{"formula": "Fe", "sg": "I4/mmm, tetragonal", "case": "+1% isotropic strain within the (001) plane", "xc": "PBE", "electronic density of states near the Fermi level (within about 0.4 eV) [states/eV per atom]": 1.350, "maximum site-projected spin moment [Bohr magnetons]": 1.585, "total energy per atom referenced to zero strain [meV atom⁻¹]": 3.035, "half-trace of the in-plane stress tensor (compression negative) [GPa]": 4.591, "lab value": "unstrained Fe (γ (fcc), Fm-3m): ordered moment 0.7 μB (for Fe, approximate, metastable γ-Fe at low temperature)"}
{"formula": "Bi1 Na1 O6 Zr2", "sg": "R3, rhombohedral", "xc": "MACE-MPA-0 (machine-learned potential)", "remark": "without LO-TO splitting", "top zone-centre optical mode [cm-1]": 735}
{"formula": "MgScSe2I", "sg": "I-4m2", "case": "at 6 GPa", "xc": "r2SCAN", "lowest zone-center optical phonon frequency (negative if imaginary) [cm-1]": 20.03}
{"formula": "MgZnSe2", "sg": "P3m1", "case": "+1% uniaxial strain along [1-100], other dimensions held", "xc": "MACE-MPA-0 (machine-learned potential)", "total energy per atom referenced to zero strain [meV atom⁻¹]": 0.624, "uniaxial stress σ (positive in tension) [GPa]": 0.778}
{"formula": "FePtNi2", "sg": "Cmmm", "xc": "LDA (VWN)", "net spin moment [μ_B/atom]": 1.08}
{"formula": "Pb3HfTi2O9", "sg": "Cmmm", "case": "at 6 GPa", "xc": "PBEsol", "conduction-band effective mass [m_e]": 0.69}
{"formula": "Pb2BiTaO6", "sg": "Amm2", "case": "+2.25% shear strain between [001] and [100]", "xc": "LDA", "direction-averaged hole mass m_h (harmonic mean) [m_e]": 0.591, "total energy per atom referenced to zero strain [meV atom⁻¹]": -0.271, "τ_shear [GPa]": -0.198}
{"formula": "Be1 Hg3 Mg3 S7", "sg": "R3m, rhombohedral", "xc": "LDA", "conduction-band effective mass [m_e]": 0.13}
{"formula": "AgCu2Sn", "sg": "Pm", "xc": "r2SCAN", "lattice parameter along the a axis [angstrom]": 4.866, "b lattice parameter [angstrom]": 4.402, "c-axis lattice parameter [angstrom]": 5.897, "ρ [g/cm^3]": 9.298, "average nearest-neighbor distance ⟨d_NN⟩ [angstrom]": 2.676, "angle between the a and c axes of the conventional cell [°]": 90.49}
{"formula": "YIn4N5", "sg": "I4/m", "case": "-1.5% biaxial strain in the (001) plane", "xc": "r2SCAN", "lattice strain perpendicular to the (001) planes [%]": 1.388}
{"formula": "NaLaZr2O6", "sg": "Imm2", "xc": "PBE", "lattice parameter along the a axis [angstrom]": 5.850, "b lattice parameter [angstrom]": 8.147, "c-axis lattice parameter [angstrom]": 5.777, "ρ [g/cm^3]": 5.311, "average nearest-neighbor distance ⟨d_NN⟩ [angstrom]": 2.159, "minimum nearest-neighbour distance for Zr [angstrom]": 2.088}
{"formula": "hexagonal La2O2S", "sg": "P-3m1", "case": "+2.4% uniaxial strain along [0001]", "xc": "HSE06@PBE", "calculated direct band gap [eV]": 4.677}
{"formula": "MgCdSe2", "sg": "P3m1", "xc": "vdW-DF2", "VRH shear modulus G [GPa]": 15.83, "VRH Young's modulus [GPa]": 41.95, "elastic stiffness coefficient c11 [GPa]": 62.16, "elastic stiffness coefficient c12 [GPa]": 31.31, "elastic stiffness coefficient c13 [GPa]": 25.31}
{"formula": "C4 Si3 Ta1", "sg": "Pm, monoclinic", "xc": "AM05", "electronic density of states near the Fermi level (within about 0.2 eV) [states/eV per atom]": 0.219}
{"formula": "C15 LaNi2", "case": "+1.5% isotropic strain within the (111) plane", "xc": "r2SCAN", "electronic density of states near the Fermi level (within about 0.2 eV) [states/eV per atom]": 0.557, "total energy per atom referenced to zero strain [meV atom⁻¹]": 3.223, "half-trace of the in-plane stress tensor (compression negative) [GPa]": 2.047}
{"formula": "PtNiCu2", "sg": "C2/m", "case": "-1.5% biaxial strain in the (010) plane", "xc": "EAM (force field)", "volume [A^3/atom]": 11.5}
{"formula": "Co1 Fe3 Ni2 P3", "sg": "Amm2, orthorhombic", "xc": "PBE", "ρ [g/cm^3]": 7.301, "average nearest-neighbor distance ⟨d_NN⟩ [angstrom]": 2.226, "lattice parameter along the a axis [angstrom]": 3.445, "b lattice parameter [angstrom]": 10.02, "c-axis lattice parameter [angstrom]": 5.756, "average Fe-site bond length (11 nearest neighbors) [angstrom]": 2.551}
{"formula": "Cd1 Te1", "sg": "P6_422, hexagonal", "xc": "optB88-vdW", "remark": "doubtful: the cell's symmetry or starting geometry may have kept it from a lower structure", "VRH shear modulus G [GPa]": 14.94, "VRH Young's modulus [GPa]": 39.70, "Poisson's ratio (Voigt–Reuss–Hill average)": 0.328, "longitudinal wave velocity of the polycrystalline aggregate [km s⁻¹]": 3.108, "shear sound speed (polycrystalline) [km s⁻¹]": 1.571, "θ_D from the mean sound velocity [K]": 163.6, "lab value": "Cd1 Te1 (F-43m): shear modulus 14.2 GPa, Debye temperature 160.8 K (from elastic constants, limit T to 0 K); Cd1 Te1 (zincblende, F-43m): Young's modulus 37 GPa, Poisson's ratio 0.41, longitudinal speed of sound 3.4 km/s (300 K), transverse speed of sound 1.7 km/s (300 K)"}
{"formula": "4H-ZnS", "case": "+2.4% isotropic strain within the (0001) plane", "xc": "PBE", "lattice strain perpendicular to the (0001) planes [%]": -1.373}
{"formula": "Al2WMo", "sg": "C2/m", "case": "+2% biaxial strain in the (001) plane", "xc": "r2SCAN", "volume [A^3/atom]": 15.6}
{"formula": "Cu2InGaO4", "sg": "P-3m1", "case": "-2% biaxial strain in the (10-10) plane", "xc": "PBE", "c-axis lattice parameter [angstrom]": 11.44, "ρ [g/cm^3]": 6.179, "average nearest-neighbor distance ⟨d_NN⟩ [angstrom]": 1.899, "d_min(O–first shell) [angstrom]": 1.833, "longest O–neighbour distance in the first coordination sphere [angstrom]": 2.117, "lattice strain perpendicular to the (10-10) planes [%]": 2.187}
{"formula": "Ga2O3", "sg": "Pbcn", "xc": "PBE", "remark": "doubtful", "direction-averaged hole mass m_h (harmonic mean) [m_e]": 2.339}
{"formula": "S5 Se2 Sn4 Te1", "sg": "Cm, monoclinic", "xc": "LDA", "volume [A^3/atom]": 24.8}
{"formula": "Al1 In1 N4 Sc2", "sg": "R-3m, rhombohedral", "case": "+1.2% isotropic strain within the (0001) plane", "xc": "PET-OMat-S+D3(BJ) (machine-learned potential)", "volume [A^3/atom]": 11.0}
{"formula": "Nb1 O6 Pb2 Sc1", "sg": "Amm2, orthorhombic", "xc": "vdW-DF", "direction-averaged hole mass m_h (harmonic mean) [m_e]": 0.613}
{"formula": "O6 Ru1 Sr2 Zr1", "sg": "P4/mmm, tetragonal", "xc": "PBEsol", "remark": "doubtful: it includes the strain energy of another functional's geometry", "formation enthalpy [eV/atom]": -2.62}
{"formula": "MoNi", "sg": "R-3m", "xc": "PBEsol", "lattice parameter along the a axis [angstrom]": 2.642, "c-axis lattice parameter [angstrom]": 12.96, "ρ [g/cm^3]": 9.838, "average nearest-neighbor distance ⟨d_NN⟩ [angstrom]": 2.642}
{"formula": "La1 Lu2 Nb1 O7", "sg": "Cmcm, orthorhombic", "xc": "MACE-MPA-0 (machine-learned potential)", "formation enthalpy [eV/atom]": -3.51}
{"formula": "MnO", "sg": "R-3m", "case": "-1.5% biaxial strain in the (0001) plane, other dimensions held", "xc": "r2SCAN", "net spin moment [μ_B/atom]": 0.00}
{"formula": "Fe1 Mn1", "sg": "P4/mmm, tetragonal", "xc": "PBE", "remark": "doubtful", "electronic density of states near the Fermi level (within about 0.2 eV) [states/eV per atom]": 1.532, "average band velocity magnitude at E_F [10⁵ m/s]": 3.086, "direction-averaged Drude plasma frequency [eV]": 6.763, "bare in-plane plasma frequency ω_p,ab [eV]": 6.784, "c-axis Drude plasma frequency [eV]": 6.721, "orientation-averaged ρλ product [10⁻¹⁶ Ω m²]": 4.492}
{"formula": "CdSnSeTe", "sg": "P3m1", "xc": "PBE", "volume [A^3/atom]": 34.7}
{"formula": "Ge1 O7 Sc2 Si1", "sg": "Cm, monoclinic", "xc": "PBE", "remark": "doubtful: it includes the strain energy of another functional's geometry", "formation enthalpy [eV/atom]": -2.80}